DFT results

crystal, symmetry, theory, result
tetragonal BaSr₄Ca₃, P4/nmm, r²SCAN, nearest neighbours (Ba–Ca) 3.99 Å; nearest neighbours (Ca–Ca) 3.99 Å; nearest neighbours (Sr–Ca) 4.00 Å; nearest neighbours (Sr–Sr) 4.16 Å
monoclinic Pt₂Cu₅Au₂, C2/m, r²SCAN, absorption of a small sphere in water (400 to 700 nm) 20 μm²/μm³; absorption of a small sphere in water (700 to 1350 nm) 4.4 μm²/μm³
LaMgSn6, P4/mmm, r²SCAN, quadrupole coupling size (Mg) 2.42 MHz; highest NQR line (Mg) 0.725 MHz
tetragonal Na₅Nd₄Si₄O₁₆F, I4̄, r²SCAN, nearest neighbours (Si–O) 1.62 Å; nearest neighbours (Nd–O) 2.35 Å; nearest neighbours (Na–O) 2.45 Å; nearest neighbours (Nd–F) 2.60 Å
hexagonal Na₃Sr₃GaP₄, P6₃mc, HSE, calculated band gap 1.41 eV
tetragonal BaCu₉Si₄, I4/mcm, r²SCAN, absorption of a small sphere in water (400 to 700 nm) 14 μm²/μm³; absorption of a small sphere in water (700 to 1350 nm) 4.5 μm²/μm³
monoclinic K₂LaCeO₄, P2/m, r2SCAN+U, nearest neighbours (Ce–O) 2.43 Å; nearest neighbours (La–O) 2.45 Å; nearest neighbours (K–O) 2.85 Å
triclinic C₁₂H₃₄N₂Nd₂O₂₆P₄, P1̄, r2SCAN+rVV10 shifted to the HSE06 gap, refractive index at 589 nm (at 37° from a) 1.56; refractive index at 589 nm (at 33° from c) 1.60; refractive index at 589 nm (at 47° from b) 1.62
BaMgAu4Sn2, R-3m, r²SCAN, resistivity times mean free path along worst axis 41.9 ×10⁻¹⁶ Ω m²
orthorhombic LaCoGa, Pnma, r²SCAN, nearest neighbours (Co–Ga) 2.49 Å; nearest neighbours (La–Co) 2.95 Å
trigonal BaBe₂(AsO₄)₂, P3̄m1, r²SCAN, energy above hull 0.0 meV/atom; cohesive energy 5.20 eV/atom; density 3.95 g/cm³
ZrRh2Zn, Fm-3m, r²SCAN, reflectance (450 nm) 49 %; reflectance (550 nm) 33 %; reflectance (633 nm) 54 %; reflectance (650 nm) 57 %